DFT results

DFT-r2SCAN gives CaNa2NpO4 (#10) a magnetic moment at the Np site of 2.56 μ_B.

DFT-r2SCAN predicts that La4RuSn (#15) has a magnetic moment at the Ru site of 0.06 μ_B.

DFT-r2SCAN gives Ni2Rh5 (#139) a magnetic moment at the Ni site of 0.94 μ_B.

DFT-r2SCAN predicts that CoGaPtTi (#216) has a magnetic moment at the Ti site of 0.12 μ_B, a magnetic moment at the Co site of 1.71 μ_B and a magnetic moment at the Pt site of 0.19 μ_B.